[DFT (r2SCAN)] orthorhombic Rh1 Si1 Ti1(101) [Pnma, orthorhombic], outermost layer TiSi, subsurface Ti: WF = 4.07 eV
[DFT (r2SCAN)] triclinic Co1 Ni7 Si8(01-1) [P-1, triclinic], outermost layer Ni, subsurface Si, Si and Ni: WF = 4.75 eV
[DFT (r2SCAN)] tetragonal Cu2 O4 Sc1(110) [I4_1/a, tetragonal], outermost layer O, subsurface Sc: WF = 5.86 eV
[DFT (r2SCAN)] CsCl-type ScPd(111), outermost layer Pd, subsurface Sc: WF = 3.94 eV